Calculated properties

compound, system, functional, remark, electrostatic potential step Δφ at a 2D hole density of 10×10¹³ cm⁻² [mV], electrostatic potential step Δφ at a 2D hole density of 3×10¹³ cm⁻² [mV], electrostatic potential step Δφ at a 2D hole density of 1×10¹³ cm⁻² [mV], built-in potential step without free carriers [mV], potential step at an n-type carrier density of 1×10¹³ cm⁻² [mV], potential step at an n-type carrier density of 3×10¹³ cm⁻² [mV]
CuInP2S6-type monolayer of AgBiP2Se6 in its polar form, "the polar form is taken with its dipole pointing up, doped by two symmetric gates, carriers at 300 K, atoms held fixed, steps are vacuum above minus below, each extrapolated to the plane midway between the outermost atoms", PBEsol with spin-orbit coupling, not checked against measurements, 137.2, 174.1, 184.7, 189.9, 190.0, 190.1